{"compound": "Rh2O3(II)-type Fe2O3", "space_group": "Pbcn, no. 60", "system": "Zn_{Fe} defect, substitution level 1/16", "method": "DFT (r2SCAN)", "remark": "doubtful", "substitution energy E_sub [eV]": 0.53}
{"compound": "C2SiZr4", "space_group": "Cmcm, no. 63", "system": "B_{C} defect, substitution level 1/8", "method": "hybrid DFT (HSE06)", "remark": "doubtful: it includes the strain energy of another functional's geometry", "substitution energy E_sub [eV]": 0.95}
{"compound": "BiO2Y2", "space_group": "I4/mmm, no. 139", "system": "Se_{O} defect, substitution level 1/10", "method": "SevenNet-0 (machine-learned potential)", "substitution energy E_sub [eV]": 4.87}
{"compound": "C15 Al2Sc", "space_group": "Fd-3m, no. 227", "system": "Hf_{Sc} defect, substitution level 1/8", "method": "DFT (PBEsol)", "substitution energy E_sub [eV]": 0.14}